DFT results

| compound | symmetry | system | functional | remark | result |
|---|---|---|---|---|---|
| ordered PbS0.25Te0.75 | C2/m | uniaxially strained by -0.75% along [010] | r2SCAN0 | - | calculated energy band gap 1.83 eV |
| Ge2SSeTe2 | Imm2 | - | PBEsol | - | density of states within about 0.2 eV of the Fermi energy 0.549 states/eV per atom |
| BBr2MgO3TlZn | R3 | - | PBEsol | - | Debye characteristic temperature from elastic data 203.1 K |
| MgYScCo2 | I-4m2 | - | HISS | - | density of states within about 0.2 eV of the Fermi energy 0.364 states/eV per atom |
| NiRu5 | P4/mmm | - | PET-OMat-S (machine-learned potential) | - | Voigt–Reuss–Hill shear modulus 148.1 GPa; polycrystalline Young's modulus (Hill) 375.2 GPa; C11 503.8 GPa; C12 99.52 GPa; C13 209.3 GPa; C33 365.0 GPa |
| Nb6TiV | P4/mmm | in the TiVMo6 lattice | r2SCAN | - | density of states within about 0.2 eV of the Fermi energy 1.417 states/eV per atom |
| CuLaO2 | P63/mmc | - | LDA | doubtful | hole effective mass (harmonic mean over directions) 1.983 m_e |
| GeO8PbSi2 | Immm | - | PBEsol | - | static refractive index n(0) averaged over directions 2.149 |
| Cu3Mg2Ni | P-3m1 | in the NiCu3Al2 lattice | HSE06 | - | calculated energy band gap 0.00 eV |
| Fe2GaZr | Fm-3m | in the TiFe2Ga lattice | LDA | doubtful: a control may not isolate what it is meant to, or may not be quite as described | density of states within about 0.2 eV of the Fermi energy 1.119 states/eV per atom; ⟨vF⟩ 2.122 10⁵ m/s; spin polarization near the Fermi level -48.88 %; maximum site-projected spin moment 0.352 Bohr magnetons |
| CsMg2NaP2 | P4mm | - | PET-OMat-S (machine-learned potential) | - | minimum optical phonon frequency ω_min at the Γ point (imaginary modes negative) 59.04 cm-1; lattice thermal conductivity (κxx + κyy + κzz)/3 at 300 K 1.300 W m⁻¹ K⁻¹; lattice thermal conductivity perpendicular to the c axis at 300 K 1.741 W m⁻¹ K⁻¹; lattice thermal conductivity parallel to c (300 K) 0.419 W m⁻¹ K⁻¹; directionally averaged lattice thermal conductivity at 300 K without isotope scattering 1.308 W m⁻¹ K⁻¹ |
| Cu2Se3Si | Imm2 | - | r2SCAN+D3(BJ) | - | density of states within about 0.2 eV of the Fermi energy 0.075 states/eV per atom |
| B6Nb2Sc | P6/mmm | - | r2SCAN+rVV10 | - | density of states within about 0.2 eV of the Fermi energy 0.205 states/eV per atom |
| Y2CuIn | Fm-3m | - | rSCAN | - | cell volume per atom 24.1 Å3/atom |
| CsLaO6Ti2 | C2/m | - | PBEsol | - | minimum optical phonon frequency ω_min at the Γ point (imaginary modes negative) -26.51 cm-1; mean electronic dielectric constant ε∞ 3.994; static refractive index n(0) averaged over directions 1.998 |
| ordered CdS0.25Se0.75 | Pmn21 | at p = 6 GPa | PET-OMAD-S (machine-learned potential) | - | minimum optical phonon frequency ω_min at the Γ point (imaginary modes negative) 10.51 cm-1 |
| GeMg2SiSr2 | P4mm | -2.25% uniaxial deformation along [110], cell otherwise fixed | r2SCAN | - | average distance from each atom to its closest neighbor 2.948 angstrom; distance from strontium to the closest atom in its first coordination shell 3.272 angstrom; largest Sr–ligand distance in the first coordination shell 3.425 angstrom |
| Mo2TiSi3 | Amm2 | -1.5% uniaxial strain along [010] | r2SCAN | - | cell length a 4.560 angstrom; unit-cell edge length b 4.502 angstrom; c-axis length 8.227 angstrom; ρ 6.371 g/cm³; average distance from each atom to its closest neighbor 2.605 angstrom; distance from molybdenum to the closest atom in its first coordination shell 2.557 angstrom |
| ordered Hf0.5Ti1.5N | Amm2 | - | r2SCAN+rVV10 | - | calculated energy band gap 0.00 eV |
| AsN6Sb | R3 | - | PET-OMAD-S (machine-learned potential) | - | cell volume per atom 11.7 Å3/atom |
| AgCd2CuGa2Se6 | P1 | - | PET-MAD-S 1.6 (machine-learned potential) | - | polycrystalline transverse sound velocity 1.808 km/s; Debye characteristic temperature from elastic data 206.7 K |
| AlBN2 | Pmc21 | -0.5% biaxial strain parallel to (001) | CHGNet 0.3.0 (machine-learned potential) | - | strain energy 0.576 meV/atom; ⟨σ∥⟩ (tension positive) -2.229 GPa |
| Ta2Ti | I4/mmm | - | HSE06 | doubtful: it relaxed to a cell whose proportions differ from the given one's by over 8% | density of states within about 0.2 eV of the Fermi energy 1.349 states/eV per atom; ⟨vF⟩ 3.846 10⁵ m/s |
| AgAl2Cu3 | Cmmm | - | EAM (force field) | doubtful: it relaxed to a cell whose proportions differ from the given one's by over 8% | minimum optical phonon frequency ω_min at the Γ point (imaginary modes negative) 113.7 cm-1 |
| lithium aluminum selenide | P-3m1 | - | LDA | - | ΔHf -1.08 eV/atom |
| AuGeP | P3m1 | - | PBEsol | - | ρ 9.669 g/cm³; average distance from each atom to its closest neighbor 2.520 angstrom; cell length a 3.586 angstrom; c-axis length 4.636 angstrom; P-site bond length averaged over the 6 nearest neighbours 2.535 angstrom |
| NZr2 | Pnnm | - | PET-MAD-S 1.6 (machine-learned potential) | - | ΔHf -1.42 eV/atom |
| Ag2BO4Sc | I-4 | +1.2% shear deformation between [100] and [001] | PBEsol | without LO-TO splitting | highest Γ-point phonon frequency 847 cm-1 |
| Al2SSe2 | Cc | - | PBEsol | without LO-TO splitting | highest Γ-point phonon frequency 482 cm-1 |
| I6Na2PbSr | R3 | - | PBEsol+D3 | - | minimum optical phonon frequency ω_min at the Γ point (imaginary modes negative) 25.04 cm-1 |
| NNiSr2Zn | P4/mmm | - | r2SCAN | - | density of states within about 0.4 eV of the Fermi energy 0.691 states/eV per atom |
| Mg5S3Se3Zn | R3 | - | PBE0 | - | calculated energy band gap 4.26 eV |